Calculated properties

Compound; Symmetry; Theory; Formation enthalpy [eV atom⁻¹]
KTlS; #156; DFT-PBEsol; -0.70
SrEuAu2P2; #44; DFT (r2SCAN); -1.06
HfPS; #129; optB86b-vdW; -1.32
RbAg2CuS2; #139; hybrid DFT (HSE06); -0.46